Q: What does r2SCAN+rVV10 give for ferroelectric orthorhombic (Pca2_1) Hf0.5Zr0.5O2(111) sandwiched between short-circuited Pt(111) electrodes (6 cation planes thick, ordered alloy, fcc Pt strained to fit the film, abrupt single-domain model, polarization counted from cubic fluorite, polarized from bottom to top, with one O vacancy in the outermost layer at the bottom interface, one per 45 Å², neutral cell, planes counted from the interface that the polarization points away from) (remark: not checked against measurements; an electrode reconstructed)?
A: The average Bader charge of the cations in cation plane 1 is 2.58 e, the average Bader charge of the cations in cation plane 2 is 2.67 e, the average Bader charge of the cations in cation plane 3 is 2.67 e, the average Bader charge of the cations in cation plane 4 is 2.67 e, the average Bader charge of the cations in cation plane 5 is 2.67 e and the average Bader charge of the cations in cation plane 6 is 2.58 e.

Q: What does r2SCAN+rVV10 give for a shorted capacitor of polar (Pca21) Hf0.5Zr0.5O2 (001) between N-ended VN(111) electrodes (8 cation planes thick, ordered alloy, rock-salt VN strained to fit the film, abrupt single-domain model, polarization counted from cubic fluorite, planes counted from the interface that the polarization points away from) (remark: not checked against measurements; an electrode reconstructed)?
A: The average Bader charge of the cations in cation plane 1 is 2.61 e, the average Bader charge of the cations in cation plane 2 is 2.66 e, the average Bader charge of the cations in cation plane 3 is 2.66 e, the average Bader charge of the cations in cation plane 4 is 2.67 e, the average Bader charge of the cations in cation plane 5 is 2.67 e and the average Bader charge of the cations in cation plane 6 is 2.67 e.

Q: What does r2SCAN+rVV10 give for a shorted capacitor of wurtzite Al0.67Sc0.33N (0001) between Zr-ended ZrB2(0001) electrodes (8 cation planes thick, ordered alloy with zigzag chains of the rarer cation, AlB2-type ZrB2 strained to fit the film, abrupt single-domain model, planes counted from the interface that the polarization points away from) (remark: not checked against measurements)?
A: The average Bader charge of the cations in cation plane 1 is 2.15 e, the average Bader charge of the cations in cation plane 2 is 2.22 e, the average Bader charge of the cations in cation plane 3 is 2.23 e, the average Bader charge of the cations in cation plane 4 is 2.23 e, the average Bader charge of the cations in cation plane 5 is 2.23 e and the average Bader charge of the cations in cation plane 6 is 2.23 e.

Task: estimate the r2SCAN+rVV10 result for a polar Pca2_1 Hf0.5Zr0.5O2(001) slab between the Ti faces of two TiN(111) electrodes shorted together (8 cation planes thick, ordered alloy, rock-salt TiN strained to fit the film, abrupt single-domain model, polarization counted from cubic fluorite, polarized from bottom to top, with one O vacancy between cation planes 4 and 5 from the bottom, on a site that is threefold in the bulk, one per 79 Å², neutral cell, planes counted from the interface that the polarization points away from) (remark: not checked against measurements; the film became distorted at an interface).
Answer: average Bader charge of the cations in cation plane 1 2.19 e, average Bader charge of the cations in cation plane 2 2.67 e, average Bader charge of the cations in cation plane 3 2.67 e, average Bader charge of the cations in cation plane 4 2.53 e, average Bader charge of the cations in cation plane 5 2.61 e and average Bader charge of the cations in cation plane 6 2.63 e

Task: estimate the r2SCAN+rVV10 result for a shorted capacitor of wurtzite GaN (0001) between Mo(110) electrodes (8 cation planes thick, bcc Mo strained to fit the film, abrupt single-domain model, planes counted from the interface that the polarization points away from) (remark: not checked against measurements).
Answer: average Bader charge of the cations in cation plane 1 1.57 e, average Bader charge of the cations in cation plane 2 1.62 e, average Bader charge of the cations in cation plane 3 1.62 e, average Bader charge of the cations in cation plane 4 1.62 e, average Bader charge of the cations in cation plane 5 1.62 e and average Bader charge of the cations in cation plane 6 1.62 e

Q: What does r2SCAN+rVV10 give for a tetragonal BaTiO3(001) film (space group P4mm) between two short-circuited MoO2-terminated SrMoO3(001) electrodes (17 cation planes thick, ending in BaO, cubic perovskite SrMoO3 strained to fit the film, abrupt single-domain model, planes counted from the interface that the polarization points away from) (remark: not checked against measurements)?
A: The average Bader charge of the cations in cation plane 1 is 1.56 e, the average Bader charge of the cations in cation plane 2 is 2.28 e, the average Bader charge of the cations in cation plane 3 is 1.56 e, the average Bader charge of the cations in cation plane 4 is 2.30 e, the average Bader charge of the cations in cation plane 5 is 1.56 e and the average Bader charge of the cations in cation plane 6 is 2.30 e.

Q: What does r2SCAN+rVV10 give for a shorted capacitor of polar (Pca21) Hf0.5Zr0.5O2 (111) between Ru(0001) electrodes (6 cation planes thick, ordered alloy, hcp Ru strained to fit the film, abrupt single-domain model, polarization counted from cubic fluorite, with 1/2 O removed for each outermost cation at its top interface, polarized away from the top interface, planes counted from the interface that the polarization points away from) (remark: not checked against measurements)?
A: The average Bader charge of the cations in cation plane 1 is 2.40 e, the average Bader charge of the cations in cation plane 2 is 2.67 e, the average Bader charge of the cations in cation plane 3 is 2.67 e, the average Bader charge of the cations in cation plane 4 is 2.67 e, the average Bader charge of the cations in cation plane 5 is 2.67 e and the average Bader charge of the cations in cation plane 6 is 2.51 e.

Q: What does r2SCAN+rVV10 give for a tetragonal PbTiO3(001) film (space group P4mm) between two short-circuited VO2-terminated SrVO3(001) electrodes (17 cation planes thick, ending in PbO, cubic perovskite SrVO3 strained to fit the film, abrupt single-domain model, planes counted from the interface that the polarization points away from) (remark: not checked against measurements)?
A: The average Bader charge of the cations in cation plane 1 is 1.46 e, the average Bader charge of the cations in cation plane 2 is 2.30 e, the average Bader charge of the cations in cation plane 3 is 1.43 e, the average Bader charge of the cations in cation plane 4 is 2.30 e, the average Bader charge of the cations in cation plane 5 is 1.43 e and the average Bader charge of the cations in cation plane 6 is 2.30 e.

Q: What does r2SCAN+rVV10 give for a zero-bias (short-circuit) capacitor with Mo(110) contacts on both sides of a P21/c HfO2(001) layer (8 cation planes thick, clamped to the polar phase's lattice, twofold axis a along the polar phase's long axis, bcc Mo strained to fit the film, abrupt single-domain model, planes counted from an interface, mean of both sides) (remark: not checked against measurements)?
A: The average Bader charge of the cations in cation plane 1 is 2.41 e, the average Bader charge of the cations in cation plane 2 is 2.64 e, the average Bader charge of the cations in cation plane 3 is 2.64 e and the average Bader charge of the cations in cation plane 4 is 2.64 e.

Q: What does r2SCAN+rVV10 give for a shorted capacitor of polar (Pca21) Hf0.5Zr0.5O2 (001) between Mo(110) electrodes (8 cation planes thick, ordered alloy, at -1% biaxial strain, bcc Mo strained to fit the film, abrupt single-domain model, polarization counted from cubic fluorite, planes counted from the interface that the polarization points away from) (remark: not checked against measurements)?
A: The average Bader charge of the cations in cation plane 1 is 2.47 e, the average Bader charge of the cations in cation plane 2 is 2.67 e, the average Bader charge of the cations in cation plane 3 is 2.67 e, the average Bader charge of the cations in cation plane 4 is 2.67 e, the average Bader charge of the cations in cation plane 5 is 2.67 e and the average Bader charge of the cations in cation plane 6 is 2.67 e.

Q: What does r2SCAN+rVV10 give for a short-circuited Pt(001)/BaTiO3(001)/Pt(001) capacitor with a tetragonal P4mm film (9 cation planes thick, ending in TiO2, fcc Pt strained to fit the film, abrupt single-domain model, polarity named as it started, planes counted from the interface that the polarization points away from) (remark: not checked against measurements; the film lost most of its polarization as it relaxed)?
A: The average Bader charge of the cations in cation plane 1 is 2.15 e, the average Bader charge of the cations in cation plane 2 is 1.57 e, the average Bader charge of the cations in cation plane 3 is 2.30 e, the average Bader charge of the cations in cation plane 4 is 1.56 e, the average Bader charge of the cations in cation plane 5 is 2.31 e and the average Bader charge of the cations in cation plane 6 is 1.56 e.

Task: estimate the r2SCAN+rVV10 result for a tetragonal P4mm BaTiO3(001) slab between two Ni-terminated NiAl(001) contacts held at the same potential (17 cation layers, TiO2-terminated, CsCl-type NiAl strained to match the film, abrupt interfaces, single domain, layers numbered from the interface the polarization points away from) (remark: not checked against measurements).
Answer: average Bader charge of the cations in cation plane 1 2.15 e, average Bader charge of the cations in cation plane 2 1.57 e, average Bader charge of the cations in cation plane 3 2.29 e, average Bader charge of the cations in cation plane 4 1.56 e, average Bader charge of the cations in cation plane 5 2.29 e and average Bader charge of the cations in cation plane 6 1.56 e

Q: What does r2SCAN+rVV10 give for a shorted MIM capacitor with a wurtzite GaN(0001) dielectric and Cu(111) electrodes (film: 8 cation layers, single domain, electrodes: FCC Cu strained to film, interfaces: abrupt, layer numbering: ascending in the direction of P) (remark: not checked against measurements)?
A: The average Bader charge of the cations in cation plane 1 is 1.59 e, the average Bader charge of the cations in cation plane 2 is 1.62 e, the average Bader charge of the cations in cation plane 3 is 1.62 e, the average Bader charge of the cations in cation plane 4 is 1.62 e, the average Bader charge of the cations in cation plane 5 is 1.62 e and the average Bader charge of the cations in cation plane 6 is 1.62 e.

Task: estimate the r2SCAN+rVV10 result for a w-AlN(0001) parallel-plate capacitor (RuAl(110) plates, shorted, V = 0) (t = 8 cation planes, RuAl (CsCl type) strained to film, abrupt, single-domain, planes numbered along +P) (remark: not checked against measurements; the electrode is strained by up to 6.2%; an electrode reconstructed).
Answer: average Bader charge of the cations in cation plane 1 2.39 e, average Bader charge of the cations in cation plane 2 2.40 e, average Bader charge of the cations in cation plane 3 2.40 e, average Bader charge of the cations in cation plane 4 2.40 e, average Bader charge of the cations in cation plane 5 2.40 e and average Bader charge of the cations in cation plane 6 2.40 e

Task: estimate the r2SCAN+rVV10 result for a shorted thin-film capacitor of wurtzite-structured Al0.67Sc0.33N(0001) with Ti-terminated TiN(111) as top and bottom electrodes (8 cation planes thick, ordered alloy with zigzag chains of the rarer cation, rock-salt TiN strained to fit the film, abrupt single-domain model, with 1 N added for each outermost cation at its top interface, polarized toward the top interface, planes counted from the interface that the polarization points away from) (remark: not checked against measurements; the electrode is strained by up to 5.6%).
Answer: average Bader charge of the cations in cation plane 1 2.15 e, average Bader charge of the cations in cation plane 2 2.23 e, average Bader charge of the cations in cation plane 3 2.23 e, average Bader charge of the cations in cation plane 4 2.22 e, average Bader charge of the cations in cation plane 5 2.22 e and average Bader charge of the cations in cation plane 6 2.23 e

Q: What does r2SCAN+rVV10 give for a shorted ZrO2 FeCAP (Pca21 phase, (001) orientation) with WSi2(110) on both sides (8 cation planes thick, tetragonal WSi2 strained to fit the film, abrupt single-domain model, polarization counted from cubic fluorite, planes counted from the interface that the polarization points away from) (remark: not checked against measurements; the electrode is strained by up to 7.2%)?
A: The average Bader charge of the cations in cation plane 1 is 2.59 e, the average Bader charge of the cations in cation plane 2 is 2.68 e, the average Bader charge of the cations in cation plane 3 is 2.68 e, the average Bader charge of the cations in cation plane 4 is 2.68 e, the average Bader charge of the cations in cation plane 5 is 2.68 e and the average Bader charge of the cations in cation plane 6 is 2.68 e.